First-principles data

[r2SCAN] Ca3Mg4 (I4/mmm), (110) surface, 7.9 Å film (remark: doubtful): DOS near E_F (about ±0.2 eV) = 0.766 states/eV per atom
[r2SCAN] RhBi4 (P4/nbm), (110) facet, 19.9 Å slab (remark: doubtful): DOS near E_F (about ±0.2 eV) = 0.468 states/eV per atom
[HSE06] LaNiRhSn2 (P4/nmm), (100) surface, 6.6 Å film: DOS near E_F (about ±0.2 eV) = 0.653 states/eV per atom
[r2SCAN+rVV10] LaNiCuGa (R3m), (11-20) surface, 8.4 Å film: DOS near E_F (about ±0.2 eV) = 0.727 states/eV per atom